Calculated properties

Calculations on Sc₃RuAl₂ (P4/mmm) with r2SCAN yield a PDOS(EF) of scandium 3d orbitals per eV per atom of Sc of 0.41, a PDOS(EF) of ruthenium 4d orbitals per eV per atom of Ru of 0.13 and a PDOS(EF) of aluminum 3p orbitals per eV per atom of Al of 0.17. With r2SCAN, we obtain for Zr₃Rh₂IrGa₃ (P6̄2m) an enthalpy of formation of -0.9 eV per atom. With r2SCAN+rVV10, we obtain for Na₃Bi₃PaSe₈ (R3̄m) a nearest-neighbour bond length d(Pa–Se) of 2.88 Å, a nearest-neighbour bond length d(Bi–Se) of 2.94 Å and a nearest-neighbour bond length d(Na–Se) of 3.00 Å. With r2SCAN, we obtain for IrSiSe (P2₁/c) a slope of Eg versus pressure of 14.9 meV/GPa, a calculated slope of Eg versus the natural logarithm of volume of -2.32 eV, a calculated direct-gap volume deformation potential aV of -2.22 eV and a modulus of hydrostatic compression of 156 GPa. Calculations on Mg₃Ga₃Sn (Cmmm) with r2SCAN yield a CIELAB lightness of 90, a CIELAB a* of 1, a CIELAB yellow-blue coordinate b* of 9 and a C* of 9. With r2SCAN, we obtain for LaMnCuC (P4/nmm) a worst-axis ρ0λ of 92.9 ×10⁻¹⁶ Ω m². Calculations on KLi₂Ga₂Ge₂ (R3̄m) with r2SCAN yield a PDOS(EF) of gallium 4s orbitals per eV per atom of Ga of 0.013, a PDOS(EF) of gallium 4p orbitals per eV per atom of Ga of 0.17, a PDOS(EF) of germanium 4s orbitals per eV per atom of Ge of 0.017 and a PDOS(EF) of germanium 4p orbitals per eV per atom of Ge of 0.36. With r2SCAN, we obtain for HgCrIO₆ (P312) a 5d orbital population per Hg atom (occupied states) of 9.9, a mercury 5d band centre (filled states only, valence band top at zero) of -5.49 eV, a 3d orbital population per Cr atom (occupied states) of 4.0, a chromium 3d band centre (filled states only, valence band top at zero) of -2.01 eV, a 5p orbital population per I atom (occupied states) of 1.5 and an iodine 5p band centre (filled states only, valence band top at zero) of -7.44 eV. Calculations on Mg15In4Sn (P4/mmm) with r2SCAN yield a CIELAB lightness of 92, a CIELAB a* of 1, a CIELAB yellow-blue coordinate b* of 0.00 and a C* of 1. With r2SCAN, we obtain for Ni4PdN (C2/c) a Vzz(N) of -0.78 ×10²¹ V/m², a (Vxx − Vyy)/Vzz at the N site of 0.51, an absolute value of the nuclear quadrupole coupling constant of nitrogen of 0.383 MHz and a highest zero-field quadrupole resonance frequency of the N nuclei of 0.337 MHz. Calculations on MgRh₃In₂ (P4/mmm) with r2SCAN yield an average partial charge on magnesium by Bader partitioning of 1.59 e, an average partial charge on rhodium by Bader partitioning of -0.97 e and an average partial charge on indium by Bader partitioning of 0.66 e. With r2SCAN, we obtain for FePd₂ (P3̄m1) an elastic tensor component C11 of 267 GPa, an elastic tensor component C12 of 126 GPa, an elastic tensor component C13 of 121 GPa, an elastic tensor component C33 of 314 GPa, an elastic tensor component C44 of 54.8 GPa and an elastic tensor component C14 of -24.7 GPa.